Q: What does HSE06 hybrid DFT give for Al4 Nb1 Pt2 W2 (C222) (at 8 GPa)?
A: The calculated band gap is 0.0 eV.

Q: What does HSE06 hybrid DFT give for ordered CdSe0.5Te0.5 (P3m1)?
A: The calculated band gap is 1.0 eV.

Q: What does HSE06+D3(BJ) give for C10H8Cl2CuI2N2 (P-1) (+1.5% uniaxial strain along [100])?
A: The calculated band gap is 3.0 eV.

Task: estimate the r2SCAN meta-GGA result for D022 VPt3 (I4/mmm) (+2.4% biaxial strain in the (001) plane).
Answer: calculated band gap 0.0 eV

Q: What does HSE06@PBE give for Pt3 Rb2 S4 (Fmmm) (-1% biaxial strain in the (001) plane)?
A: The calculated band gap is 2.4 eV.

Measurements on SrCdGeSe4 (Ama2) find a band gap of 1.9 eV (orthorhombic).
Q: What does HLE17 give for SrCdGeSe4 (Ama2)?
A: The calculated band gap is 2.0 eV.

Task: estimate the GGA-PBEsol result for Fe6 Ge4 Si2 Ti1 (P6/mmm) (remark: doubtful).
Answer: calculated band gap 0.0 eV

Task: estimate the GGA-PBEsol result for Ag1 O8 S2 Sc1 (C2/m).
Answer: calculated band gap 3.2 eV

Q: What does CAM-B3LYP give for C16H11ClO (P1) (+0.5% biaxial strain in the (001) plane)?
A: The calculated band gap is 5.8 eV.

Task: estimate the HSE06 hybrid DFT result for Ca1 O6 V2 (C2/m) (-0.5% uniaxial strain along [010]).
Answer: calculated band gap 4.6 eV

Q: What does HISS give for Ag3 Mn3 S8 V1 (R-3m) (+1.5% biaxial strain in the (0001) plane)?
A: The calculated band gap is 0.0 eV.

Task: estimate the r²SCAN+rVV10+SOC result for C5 Ru1 Se5 (C2/c) (at 4 GPa).
Answer: calculated band gap 0.9 eV